First-principles data

## pristine β-Si3N4(0001), Cl atom (bonded to Si of the surface; one of 3 alike) of reacted AlCl3 (split into Al (on N) and 3 × Cl (on Si)), coverage = 0.67/nm2
PBEsol ΔSCF on r2SCAN+rVV10 geometries results
remark: its lab check passed, but had no case like this; the surface is metastable, as it has a lower form; other products may be lower
Cl 2p3/2 BE (vs. E_vac of the adsorbate-free surface, one-point calibration to experiment): 205.11 eV